{"compound": "Cu2 Rb1 S4 V1", "space_group": "Ama2", "method": "PBEsol", "E_f [eV/atom]": -0.9}
{"compound": "Al2 N1 P1", "space_group": "R3m", "method": "revTPSS", "E_f [eV/atom]": -0.7}
{"compound": "Cl2 Cs1 I1 Li2", "space_group": "P2_1/m", "method": "vdW-DF-cx", "E_f [eV/atom]": -2.0}
{"compound": "Cs2HgBr3Cl", "space_group": "Cm", "method": "PBEsol", "remark": "doubtful: it relaxed to a cell whose proportions differ from the given one's by over 8%", "E_f [eV/atom]": -1.4}
{"compound": "Lu2NSeF", "space_group": "C2/m", "method": "PBEsol", "E_f [eV/atom]": -2.4}
{"compound": "ZrTiRu", "space_group": "I4mm", "method": "PET-OMat-S (machine-learned potential)", "E_f [eV/atom]": -0.4}
{"compound": "Bi1 La3 O3", "space_group": "C2/m", "method": "HSE06", "E_f [eV/atom]": -2.9}
{"compound": "SnPt2Se6", "space_group": "P-3m1", "method": "r²SCAN+D3(BJ)", "E_f [eV/atom]": -0.4}
{"compound": "Au2 Pt1 Zn3", "space_group": "P4/mmm", "method": "HSE06", "E_f [eV/atom]": -0.4}
{"compound": "La2 Li1 S8 Y3", "space_group": "P1", "method": "r2SCAN", "E_f [eV/atom]": -2.3}
{"compound": "BaAgAuSiSe4", "space_group": "C2", "method": "LDA", "E_f [eV/atom]": -0.7}
{"compound": "Bi1 Mg2 N1", "space_group": "R-3m", "method": "HSE06", "E_f [eV/atom]": -0.5}
{"compound": "WRu2Ni", "space_group": "P4/mmm", "method": "r2SCAN", "E_f [eV/atom]": 0.0}
{"compound": "MgYSn2", "space_group": "P4/mmm", "method": "optB88-vdW", "E_f [eV/atom]": -0.4}
{"compound": "K1 Mg4 P3", "space_group": "R-3m", "method": "PET-MAD-S 1.6 (machine-learned potential)", "E_f [eV/atom]": -0.8}
{"compound": "Al1 Cu1 Sr2", "space_group": "R3m", "method": "PET-OMat-S (machine-learned potential)", "E_f [eV/atom]": -0.1}